Computed values

Compound & Space group & System & Method & N↑ − N↓ summed over all Al atoms [electrons] & N↑ − N↓ summed over all O atoms [electrons] & N↑ − N↓ summed over all Tc atoms [electrons] \\
\hline
alpha-Al$_{2}$O$_{3}$ & R-3c & Tc-on-Al substitution, +2 charge state, S = 1, near-C1 symmetry & DD-PBE0 on HSE06 geometries & 0.04 & 0.39 & 1.57 \\